At the r²SCAN level, lithium hexatitanate (space group #12) shows a square root of the a-axis mean-square displacement of Li at 298 K of 0.087 Å, a root-mean-square displacement of lithium atoms along b at 298 K of 0.196 Å, an rms vibrational amplitude of lithium in the c direction at 298 K of 0.147 Å, a square root of the a-axis mean-square displacement of Ti at 298 K of 0.068 Å, a root-mean-square displacement of titanium atoms along b at 298 K of 0.068 Å and an rms vibrational amplitude of titanium in the c direction at 298 K of 0.067 Å.

At the r2SCAN+rVV10 level, MgIn2SnAs4 (space group #121) shows an rms vibrational amplitude of arsenic in the c direction at 298 K of 0.105 Å and a root-mean-square displacement of arsenic perpendicular to the c axis at 298 K of 0.105 Å.

According to r²SCAN, La2Ti2O5Se2 (space group #12) has a square root of the a-axis mean-square displacement of O at 298 K of 0.091 Å, a root-mean-square displacement of oxygen atoms along b at 298 K of 0.092 Å, an rms vibrational amplitude of oxygen in the c direction at 298 K of 0.087 Å, a square root of the a-axis mean-square displacement of Se at 298 K of 0.074 Å, a root-mean-square displacement of selenium atoms along b at 298 K of 0.075 Å and an rms vibrational amplitude of selenium in the c direction at 298 K of 0.097 Å.

At the r2SCAN+rVV10 level, AgCuSb2Se4 (space group #5) shows a square root of the a-axis mean-square displacement of Sb at 298 K of 0.126 Å, a root-mean-square displacement of antimony atoms along b at 298 K of 0.129 Å, an rms vibrational amplitude of antimony in the c direction at 298 K of 0.121 Å, a square root of the a-axis mean-square displacement of Se at 298 K of 0.111 Å, a root-mean-square displacement of selenium atoms along b at 298 K of 0.136 Å and an rms vibrational amplitude of selenium in the c direction at 298 K of 0.120 Å.

At the r²SCAN level, MnTiVSe4 (space group Cm) shows a square root of the a-axis mean-square displacement of V at 298 K of 0.085 Å, a root-mean-square displacement of vanadium atoms along b at 298 K of 0.093 Å, an rms vibrational amplitude of vanadium in the c direction at 298 K of 0.082 Å, a square root of the a-axis mean-square displacement of Se at 298 K of 0.085 Å, a root-mean-square displacement of selenium atoms along b at 298 K of 0.083 Å and an rms vibrational amplitude of selenium in the c direction at 298 K of 0.081 Å.

According to r²SCAN, CdBeSe2 (space group Cm) has a square root of the a-axis mean-square displacement of Se at 298 K of 0.098 Å, a root-mean-square displacement of selenium atoms along b at 298 K of 0.101 Å and an rms vibrational amplitude of selenium in the c direction at 298 K of 0.094 Å.

At the r²SCAN level, SrRuIrO6 (space group #149) shows an rms vibrational amplitude of strontium in the c direction at 298 K of 0.082 Å, a root-mean-square displacement of strontium perpendicular to the c axis at 298 K of 0.098 Å, an rms vibrational amplitude of ruthenium in the c direction at 298 K of 0.082 Å, a root-mean-square displacement of ruthenium perpendicular to the c axis at 298 K of 0.067 Å, an rms vibrational amplitude of iridium in the c direction at 298 K of 0.079 Å and a root-mean-square displacement of iridium perpendicular to the c axis at 298 K of 0.067 Å.

At the r²SCAN level, Mn3TiS6 (space group #146) shows an rms vibrational amplitude of manganese in the c direction at 298 K of 0.095 Å, a root-mean-square displacement of manganese perpendicular to the c axis at 298 K of 0.092 Å, an rms vibrational amplitude of titanium in the c direction at 298 K of 0.096 Å, a root-mean-square displacement of titanium perpendicular to the c axis at 298 K of 0.099 Å, an rms vibrational amplitude of sulfur in the c direction at 298 K of 0.100 Å and a root-mean-square displacement of sulfur perpendicular to the c axis at 298 K of 0.092 Å.

At the r²SCAN level, BaAg2TiO4 (space group I222) shows a square root of the a-axis mean-square displacement of Ti at 298 K of 0.092 Å, a root-mean-square displacement of titanium atoms along b at 298 K of 0.100 Å, an rms vibrational amplitude of titanium in the c direction at 298 K of 0.086 Å, a square root of the a-axis mean-square displacement of O at 298 K of 0.115 Å, a root-mean-square displacement of oxygen atoms along b at 298 K of 0.126 Å and an rms vibrational amplitude of oxygen in the c direction at 298 K of 0.130 Å.

According to r²SCAN, SrZnB2O5 (space group #5) has a square root of the a-axis mean-square displacement of Sr at 298 K of 0.091 Å, a root-mean-square displacement of strontium atoms along b at 298 K of 0.117 Å, an rms vibrational amplitude of strontium in the c direction at 298 K of 0.092 Å, a square root of the a-axis mean-square displacement of Zn at 298 K of 0.086 Å, a root-mean-square displacement of zinc atoms along b at 298 K of 0.084 Å and an rms vibrational amplitude of zinc in the c direction at 298 K of 0.150 Å.